With r²SCAN+rVV10, we obtain for In1 La1 Mn1 Se3 (space group P2_1/m, #11) a La 5d orbital occupancy per atom of 1.8, a La 4f orbital occupancy per atom of 0.2, a VBM-referenced center of mass of the occupied La 4f partial DOS of -1.77 eV, a Mn 3d orbital occupancy per atom of 5.4, a VBM-referenced center of mass of the occupied Mn 3d partial DOS of -3.19 eV and an In 5s orbital occupancy per atom of 1.8.

Calculations on Be1 Br5 Rb1 Sn1 (space group C2/c, #15) with r²SCAN+rVV10 yield a formation energy relative to the convex hull of 68 meV/atom, a cohesive energy per atom of 3.15 eV atom⁻¹, a crystallographic density Dx of 3.83 g cm⁻³ and a ΔHf (incl. SOC) of -1.199 eV atom⁻¹.